Relaxed structures from a DFT study of the recoil ejection of Cl from the surface of initially bare Mo(110), then modified (added Cl: 4.8 per nm²)

They can include metastable forms, forms that only their symmetry keeps from distorting, and reference structures, such as a clean host or a free molecule. Many lattices were held, and may come from another functional. Learned potentials proposed many of the starting structures, and made any amorphous part.

A slab (4 Cl and 60 Mo atoms), relaxed in r2SCAN with the first 24 atoms held:
64
Lattice="10.4275 0 0 -3.7918 8.0437 0 0 0 24.8" pbc="T T F"
Mo 1.422 0.67 2
Mo 6.636 0.67 2
Mo -0.948 2.011 2
Mo 4.266 2.011 2
Mo 1.896 3.352 2
Mo 7.11 3.352 2
Mo -0.474 4.692 2
Mo 4.74 4.692 2
Mo -2.844 6.033 2
Mo 2.37 6.033 2
Mo 0 7.373 2
Mo 5.214 7.373 2
Mo 0 0 4.223
Mo 5.214 0 4.223
Mo 2.844 1.341 4.223
Mo 8.058 1.341 4.223
Mo 0.474 2.681 4.223
Mo 5.688 2.681 4.223
Mo -1.896 4.022 4.223
Mo 3.318 4.022 4.223
Mo 0.948 5.363 4.223
Mo 6.162 5.363 4.223
Mo -1.422 6.703 4.223
Mo 3.792 6.703 4.223
Mo 1.425 0.67 6.449
Mo 6.635 0.664 6.447
Mo -0.946 2.01 6.448
Mo 4.264 2.013 6.443
Mo 7.114 3.347 6.445
Mo 4.74 4.688 6.448
Mo 2.374 6.029 6.446
Mo 5.216 7.375 6.446
Mo 1.892 3.347 6.452
Mo -0.476 4.697 6.45
Mo 7.58 6.038 6.455
Mo -0.003 7.376 6.45
Mo 10.415 0.008 8.701
Mo 8.053 1.34 8.686
Mo 2.85 1.354 8.697
Mo 0.483 2.666 8.662
Mo 5.715 2.687 8.671
Mo -1.884 4.015 8.684
Mo 3.323 4.028 8.689
Mo 0.947 5.355 8.686
Mo 6.18 5.356 8.667
Mo -1.441 6.736 8.718
Mo 3.771 6.687 8.673
Mo 1.41 8.026 8.666
Mo 6.717 0.617 10.817
Mo 4.25 1.96 10.774
Mo -0.937 2.057 10.836
Mo 1.875 3.37 10.81
Mo 4.751 4.596 10.83
Mo -0.486 4.725 10.793
Mo 7.604 5.954 10.823
Mo 0.052 7.307 10.836
Mo 5.245 7.349 10.766
Mo 1.346 0.808 10.949
Mo 7.028 3.428 10.856
Mo 2.346 6.146 10.86
Cl 3.257 0.735 12.772
Cl 7.73 1.976 12.766
Cl 3.041 4.684 12.761
Cl 6.832 7.333 12.765
